Within PBE, manganese on the copper site (next to 4 Cu and 8 Ni) in Cu3Ni5 [I4/mmm, no. 139] (16.7% Mn) is found to have a lattice parameter a of 5.056 Å, a lattice parameter c of 7.090 Å, an average distance from the impurity site to the 12 nearest atoms of 2.519 Å and a per-atom volume change ΔV/V0 of 0.804 %.
ordered Ta0.5Nb0.5As0.5P0.5 [Imm2, no. 44] was studied in PBE, where its lattice parameter a equals 3.374 Å, its unit cell dimension b equals 3.433 Å and its lattice parameter c equals 11.59 Å.